First-principles data

[LAK on r2SCAN geometries] amorphous In-Zn oxide (In:Zn = 2:1), O atom (bonded to 2 In and 2 Zn; 3.45 Å from the defect) at an O vacancy holding one H (charge +1; as H on metal; the missing O was bonded to 2 In and 1 Zn; nearest metals Zn at 1.8 Å, In at 2.1 Å, In at 2.6 Å, In at 3.7 Å and Zn at 3.8 Å) (remark: such values missed their lab check; a learned potential made the glass; includes a lasting rearrangement of the glass; the sign means little, as η is near 1): ¹⁷O quadrupolar coupling constant C_Q = -2.43 MHz
[HISS + transition-state theory with r2SCAN prefactors] O-vacancy defect in a-In-Ga-Zn-O of metal composition In:Ga:Zn = 10:1:1 (atomic), number of atoms: 177, sample index: 1 (remark: a learned potential made the glass; not checked against measurements; a lower path may be missing): log D (base 10, D in cm²/s) for the +2 charge state at 100 °C = -25.2, log D (base 10, D in cm²/s) for the +2 charge state at 200 °C = -20.5, log D (base 10, D in cm²/s) for the +2 charge state at 300 °C = -17.3, log D (base 10, D in cm²/s) for the +2 charge state at 400 °C = -14.8
[r2SCAN+rVV10] polar Pca2₁ phase of HfO₂ with 3.12 cat.% Sc and 3.12 cat.% P, mechanically free, single Hf₃₀ScPO₆₄ SQS, monodomain, long axis as 1, polarization as 3, sign of P taken from the fluorite reference (remark: not checked against measurements): piezoelectric charge constant d33 = -1.5 pm/V, piezoelectric charge constant d31 = -3.5 pm/V, piezoelectric charge constant d32 = -2.1 pm/V, piezoelectric charge constant d15 = -2.7 pm/V, piezoelectric charge constant d24 = 6.7 pm/V, d33,f with in-plane substrate clamping, along c = -3.30 pm/V
[DD-r2SCAN] monoclinic HfO₂, Si-H pair (Si_Hf–Hᵢ), spin state with total moment 1 μB for defect charge 0 and 0 μB for defect charge -1 (remark: one charge is never the lowest (negative U); such values missed their lab check): vertical PL energy, conduction band electron captured by the defect at q = 0 = 0.82 eV, Franck-Condon photoionization energy for electron release from charge -1 = 6.05 eV
[ωB97X-D3(BJ)] RuOF₄ + SiH₂Cl₂ → RuOClF₃ + SiH₂ClF TS (ligand exchange, gas phase), singlet pathway, elementary step 2 of 2: Si–F distance (bond formed in the reaction) = 1.81 Å, Mayer bond index of the Si-F bond that the reaction creates = 0.61
[ωB97M-V/C-PCM//B3LYP-D4] HF-mediated Al–N bond scission in the AlN model cluster AlCl₂(H₂O)-NH₂ in water, 1 M etchant, 3 more waters treated explicitly, bond from the metal to the incoming group forms first (remark: this method missed its lab check; the metal has fewer neighbors than in many solids, so may react far more easily than its film; the metal may hold too few waters; ωB97M-V's barriers on metals are below measured ones): overall free-energy barrier ΔG‡ (25 °C, largest climb from the reactants or any earlier minimum) = 61.4 kJ mol⁻¹, log10 of the reaction rate per bond in 1/s from the Eyring equation at 25 °C with 1 M etchant = 2.0
[r²SCAN] Ta₂C in P3̄m1, trigonal, vacancy-mediated Y diffusion, substituting for Ta, as a complex with a vacant Ta site (remark: this method missed its lab check): diffusion activation energy at constant vacancy concentration = 3.15 eV
[RPBE ΔSCF on r2SCAN+rVV10 geometries] clean Ru(0001) surface, C atom (bonded to O and 2 C, and to Ru of the surface; C-O 1.39 Å, C-C 1.46 to 1.51 Å, C-surface Ru 2.32 Å; one of 2 alike) of intact adsorbed Ru(acac)3, adsorbed at a surface density of 0.63 × 10¹⁴ per cm² (remark: not checked against measurements; partly dissociated, with a bond stretched by over 18%): E_B(C 1s) + Φ(adsorbate-free surface) − E_B(C 1s of C bonded to 4 H in gas-phase CH₄) = -0.75 eV
[B3LYP-D4/C-PCM with no outer waters] [WO(C₂H₄NO₂)(OH)₂(H₂O)] (solvent: water), distorted octahedral, doublet, ligand bound by 1 amine N and 1 carboxyl O; ligand, in any protonation state: glycinate: W–O_carboxyl bond distance = 2.082 Å, bond length d(W–N) to the amine donor = 2.377 Å, W–O(oxido) bond length = 1.733 Å, shortest tungsten–hydroxide bond length = 1.944 Å, W–OH bond length (max) = 1.955 Å, W–O(water) bond distance = 2.191 Å
[HSE06 ΔSCF on r2SCAN geometries] HfSiO4 in I41/amd, F on O's site next to a vacancy of Hf, charge -3, atom: O with 1 Si at 1.58 Å and 1 Hf at 2.05 Å, 2.2 Å from the defect (remark: such values missed their lab check): ΔE_B(O 1s) relative to the perfect crystal = -2.22 eV
[ωB97M-V//ωB97X-D3(BJ)] gaseous Nb(tBu)F3, name: (tert-butyl)trifluoroniobium (remark: not checked against measurements; a ground state's spin is unsure): adiabatic electron affinity EA_ad = 0.99 eV
[r2SCAN on r2SCAN+rVV10 geometries] hexagonal 2H-MoTe₂ (P63/mmc) with Mo sites 4.17% occupied by V (5.4×10²⁰ dopants/cm³), bulk layered compound, periodic impurities in the neutral charge state, lattice vectors from r2SCAN+rVV10 before doping, SOC off (remark: not checked against measurements): carrier group velocity at the Fermi surface divided by that of the pristine host band, corrected for the array's zone folding = 0.85, fraction of spectral weight remaining in the unfolded band at the Fermi surface (FS) = 72 %, projection of the band onto V atoms at the Fermi surface = 10 %, wavefunction weight of the undoped band on the replaced atom at k_F = 2.9 %
[optB88-vdW//rev-vdW-DF2] reaction Ti(CH3)2(Cp)* → Ti(CH3)2* + (Cp)* on Si-terminated TiSi(210) (axes b < c < a) (remark: this method puts whole depositions too far uphill): reaction energy E_rxn, non-interacting separate adsorbates = 0.45 eV
[harmonic transition-state theory on RPBE//rev-vdW-DF2] the reaction SiH2I2* → SiH2I* + I* on Si-terminated NiSi2(111) precovered with 7.8 Cl per nm², 1.15 nm² cell (remark: the surface itself rearranges; the layer rearranges into a higher form than its reference, and a lower one may exist; the barrier may be too high, as the path starts above the reactants' lowest state): log10 of the reverse rate coefficient in s⁻¹ per surface site at 300 °C, for unit coverages of the reacting species = 4.7
[HSE06] near-interface V_O, SiO₂ on Si-strained Si₀.₇₅Ge₀.₂₅(001), 2.0 Å into the amorphous SiO2 from interface 1, total charge 0, reaction: Si-Si + HF → Si-F + H-Si (remark: one path at one site in one model; may include a change elsewhere in the stack; not checked against measurements): forward activation energy = 1.14 eV, activation energy for the reverse reaction, E_a,r = 2.60 eV, reaction energy (negative = exothermic) = -1.46 eV
[HSE06//r2SCAN+rVV10] initially bare hexagonal La2O3(0001), after adsorbing 11.6 HBr per nm², 1.20 nm² cell (remark: a rebuilt layer, which a real surface needn't reach): energy of the highest occupied electronic state in the slab's upper half, with the vacuum level at zero = -7.57 eV, E_CBM − E_vac for the slab's top half = -2.99 eV